First-principles data

* cubic Y3Cu3Sb4 (space group I-43d): r²SCAN volume 22.0 Å³/atom